Calculated properties

[r2SCAN] orthorhombic Au1 Cu1 Mg1 Rh1 in Pmmm, no. 47: compression modulus = 145 GPa
[r2SCAN] tetragonal Ag5 La4 Mg1 in P4/mmm, no. 123: absorptive part of the interband relative permittivity at 0.5 eV = 65, absorptive part of the interband relative permittivity at 0.75 eV = 32, absorptive part of the interband relative permittivity at 1 eV = 25, absorptive part of the interband relative permittivity at 1.25 eV = 21, absorptive part of the interband relative permittivity at 1.5 eV = 18, absorptive part of the interband relative permittivity at 2 eV = 15
[r2SCAN+rVV10] monoclinic F3 H2 Hg1 in P2_1/m, no. 11: intensity reflection coefficient at 450 nm = 28 %, intensity reflection coefficient at 550 nm = 36 %, intensity reflection coefficient at 633 nm = 37 %, intensity reflection coefficient at 650 nm = 37 %
[r2SCAN] W3Ru3Ir2 in Pmmm: ρλ along the worst axis = 11.7 ×10⁻¹⁶ Ω m²
[r2SCAN] Ca2Mg5Ag5 in Pmmm: absorptive part of the interband relative permittivity at 0.5 eV = 80, absorptive part of the interband relative permittivity at 0.75 eV = 39, absorptive part of the interband relative permittivity at 1 eV = 22, absorptive part of the interband relative permittivity at 1.25 eV = 16, absorptive part of the interband relative permittivity at 1.5 eV = 11, absorptive part of the interband relative permittivity at 2 eV = 5.7
[r2SCAN] monoclinic Ba2 C5 Ca2 Ni3 in C2/m, no. 12: heat of formation = -0.20 eV/atom
[r2SCAN] rhombohedral Ag1 Ba1 Zn2 in R3m, no. 160: shortest Zn–Zn distance = 2.63 angstrom, nearest-neighbour Ag–Zn distance = 2.66 angstrom, nearest-neighbour Ba–Ag distance = 3.34 angstrom
[r2SCAN] cubic Fe3 N1 Ni1 in Pm-3m, no. 221: magnetization M = 1.77 μ_B/atom [measured: saturation moment per atom = 1.44 μB]
[HSE06] rhombohedral B2 Ba1 Hf1 O6 in R-3c, no. 167: computed smallest direct gap = 6.59 eV, computed energy gap including spin-orbit interaction = 6.58 eV, computed direct band gap with SOC = 6.58 eV
[r2SCAN] tetragonal Mn1 Pt2 Sc1 in I4/mmm, no. 139: electric field gradient Vzz at Sc = -1.13 ×10²¹ V/m², asymmetry parameter η of the Sc EFG tensor = 0.00, Sc quadrupolar coupling constant CQ (absolute value) = 6.01 MHz, highest nuclear quadrupole resonance frequency of scandium = 1.29 MHz, electric field gradient Vzz at Mn = -2.02 ×10²¹ V/m², asymmetry parameter η of the Mn EFG tensor = 0.00
[r2SCAN] tetragonal Co2 Cu1 Y5 in I4/mcm, no. 140: mean net atomic charge of Y from Bader analysis = 1.27 e, mean net atomic charge of Co from Bader analysis = -1.98 e, mean net atomic charge of Cu from Bader analysis = -2.38 e
[r2SCAN] hexagonal Au1 C2 Hf3 in P6_3/mmc, no. 194: absorptive part of the interband relative permittivity at 3 eV = 12, absorptive part of the interband relative permittivity at 5 eV = 8.1
[r2SCAN] monoclinic C2 Na1 O6 Tm1 in C2/c, no. 15: heat of formation = -2.30 eV/atom
[r2SCAN] cubic B1 Mg1 Rh3 in Pm-3m, no. 221: electric field gradient Vzz at Mg = 0.00 ×10²¹ V/m², electric field gradient Vzz at Rh = -6.03 ×10²¹ V/m², asymmetry parameter η of the Rh EFG tensor = 0.00, electric field gradient Vzz at B = 0.00 ×10²¹ V/m²
[r2SCAN+U shifted to the HSE06 gap] rhombohedral F6 Fr2 Tl1 V1 in R-3m, no. 166: n⊥c (λ = 589 nm) = 1.66, nc(589 nm) = 1.65
[r2SCAN+rVV10] Cs3KMg2Cl8 in P-3m1: n-type DOS effective mass = 0.43 m_e, effective density of states for electrons at T = 300 K = 7.1e+18 cm^-3, energy difference between the first and second conduction bands = 1.31 eV, density of states effective mass of holes = 26 m_e, effective valence band density of states (300 K) = 3.2e+21 cm^-3, ΔE(VB1–VB2) = 0.00 eV